Calculated properties

Within PBEsol on HSE06 geometries, Hf on Si's site next to interstitial Na in alpha-quartz SiO2 (space group P3221) (charge 0, spin 1/2, about C1 symmetry) (remark: this charge is never the stable one) is found to have an integrated spin density summed over all Hf sites of 0.47 electrons, an integrated spin density summed over all Na sites of 0.01 electrons, an integrated spin density summed over all O sites of 0.46 electrons and an integrated spin density summed over all Si sites of 0.06 electrons.
Within a collision-limit estimate on r2SCAN-D4//PBE0-D3(BJ) with Lindemann falloff, the gas-phase reaction CH2CCHNH2 → CHCCHNH2 + H (remark: not checked against measurements) is found to have a log10 of an upper bound on the rate constant in s⁻¹ at 300 °C, in 100 Pa of N2 of -14.0.